DFT results

We ran RPBE//rev-vdW-DF2 on cyclo[CH(SiH₂)CHCHCHCH](ads) → cyclo[CH(SiH)CHCHCHCH](ads) + H(ads) on the Ni-terminated (100) surface of δ-Ni₂Si, indexed with b < a < c (remark: not checked against measurements) and found that its ΔE of reaction with adsorbates at infinite separation is 0.06 eV.

When GeNbPt [Pnma] (r²SCAN geometry, b < a < c setting) is calculated with r²SCAN+SOC + Boltzmann transport with a constant mean free path (remark: not checked against measurements), the three-axis average of the transverse orbital MR at a field-mean free path product of 100 T nm is 3.8 %, the three-axis average of the transverse orbital MR at a field-mean free path product of 1000 T nm is 89 %, the longitudinal orbital MR (three-axis average, field × mean free path = 100 T nm) is 1.5 % and the longitudinal orbital MR (three-axis average, field × mean free path = 1000 T nm) is 27 %.

When an O atom (neighbours Ga at 1.88 Å (which has 4 O), In at 2.06 Å (4 O), In at 2.07 Å (5 O)) in amorphous In-Ga-Zn oxide (In:Ga:Zn = 10:1:1) (defect-free, quenched sample 4, 1 eV broadening, energy scale calibrated to ZnO's measured peak) is calculated with r²SCAN with half a core hole (remark: not checked against measurements; a learned potential made the glass), the oxygen K-edge photoabsorption cross section at peak 1 of 3 is 1.12 Mb, the O K-edge XAS peak cross-section (peak 2 of 3) is 0.69 Mb and the O K-edge XAS peak height (absolute cross section, 3rd of 3 peaks) is 0.40 Mb.

We ran r²SCAN+rVV10 on rescaled r²SCAN geometries on N diffusing interstitially in Ru [P6₃/mmc] (remark: the same calculation in r2SCAN missed its lab check on diffusivities) and found that its migration energy for three-dimensional diffusion excluding zero-point energy is 1.24 eV and its 3D diffusion barrier with r2SCAN zero-point correction is 1.24 eV.

We ran r²SCAN on C-site Rh (RhC) in zinc-blende CSi and found that its rhodium Bader net charge at a total defect charge of +1 is -1.94 e.

When the O-O pair (Oᵢ–Oᵢ) in beta-Ga₂O₃ [C2/m] (charge -1, spin 1/2, about Ci symmetry, nucleus: Ga with 5 O at 1.84 to 1.98 Å, 1.97 Å from the atom with the most spin, mean of 2 alike) is calculated with HSE06 (remark: this charge is never the stable one; the isotropic part lacks core polarization), the Fermi contact term for ⁶⁹Ga is -33.6 MHz and the Ga-69 dipolar hyperfine constant A_dip (A∥ = A_iso + 2A_dip) is -0.67 MHz.

We ran r²SCAN ΔSCF on r²SCAN+rVV10 geometries on a C atom (in C2H5O2; bonded to H, 2 O and C) of reacted acetic acid (turned into C2H5O2 (with H from the slab, on Si)) on Si(111), with one H on each top Si atom (coverage 0.87 per nm²) (remark: other products may be lower) and found that its C 1s XPS binding energy referred to the vacuum level of the surface before adsorption and calibrated to a single measured peak is 292.65 eV.

When an H atom (neighbours Ga at 1.59 Å (which has 3 O), In at 2.33 Å (5 O); nearest O at 2.60 and 2.71 Å) at an O vacancy holding one H (charge +1; as H on metal; the missing O was bonded to 2 In and 1 Ga; nearest metals Ga at 1.8 Å, In at 2.3 Å, In at 2.4 Å, Ga at 3.3 Å and Zn at 3.4 Å) in underdense amorphous InGaZnO₄ of density 4.75 g/cm³ is calculated with r²SCAN (remark: such values missed their lab check, which had only other elements; a learned potential made the glass), the ²H quadrupole coupling constant C_Q is 0.079 MHz and the electric field gradient asymmetry parameter is 0.03.

When perovskite-type SrHfO₃ co-doped on the Hf sublattice with 1 Y and 1 Nb per 8 formula units (lowest-energy configuration found, zero stress, space group P1̄, pseudocubic axes with a ≤ b ≤ c) is calculated with PBEsol on r²SCAN+rVV10 geometries (remark: this method missed its lab check), the optical dielectric constant ε_opt (E ∥ a) is 4.51, the ε_∞ (E ∥ b) is 4.54 and the high-frequency relative permittivity parallel to the c axis is 4.50.

When the aqueous conversion of [In(NO3)2(H2O)4]⁺ (octahedral, singlet, ligand bound by 2 O) to [In(NO3)2(H2O)4]⁺ (pentagonal bipyramidal, singlet, ligand bound by 3 O) (ligand, in any protonation state: nitrate) is calculated with ωB97M-V/SMD//B3LYP-D4 with no outer waters (remark: not checked against measurements), the ΔG⦵ at 25 °C is -9.9 kJ/mol.

When the gas-phase reaction BH2(OEt) → BH + EtOH is calculated with CCSD(T)//PBE0-D3(BJ) (remark: not checked against measurements; the saddle lies below the separated products), the one-step activation enthalpy at 298 K is 455.0 kJ/mol.

When the bond-breaking step that turns adsorbed AlCl₂F into adsorbed AlCl₂ plus fluorine adatom on Al/Ni-terminated NiAl(110) is calculated with optB88-vdW//rev-vdW-DF2 (remark: this method puts whole depositions too far uphill), the ΔE of reaction with adsorbates at infinite separation is 0.65 eV.